[DD-PBE0 on HSE06 geometries] monoclinic ZrO2 in P21/c, Pt on Zr's site, charge +1, spin 1/2, about C1 symmetry, nucleus: Zr with 7 O at 2.04 to 2.34 Å, 2.34 Å from the atom with the most spin (remark: not checked against measurements): quadrupolar coupling constant of ⁹¹Zr = -41.1 MHz
[PBEsol on HSE06 geometries] zircon (ZrSiO4), vacancy–F defect pair (v(Zr)–F(O)), charge 0, spin 1/2, about C1 symmetry, nucleus: Zr with 8 O at 1.98 to 2.41 Å, 2.41 Å from the atom with the most spin (remark: this charge is never the stable one): quadrupolar coupling constant of ⁹¹Zr = -41.8 MHz, spin-up minus spin-down electron count in the atom's Voronoi cell = -0.008 electrons
[DD-PBE0 on HSE06 geometries] ordered Hf0.5Zr0.5O2 in Pc, no. 7, Y–Al defect pair (Y(Hf)–Al(Zr)), polar orthorhombic phase, Hf and Zr in alternate (001) planes, charge -1, spin 1/2, about C1 symmetry, nucleus: Zr with 7 O at 2.03 to 2.31 Å, 4.67 Å from the atom with the most spin (remark: this charge is never the stable one): quadrupolar coupling constant of ⁹¹Zr = 24.4 MHz, spin-up minus spin-down electron count in the atom's Voronoi cell = 0.001 electrons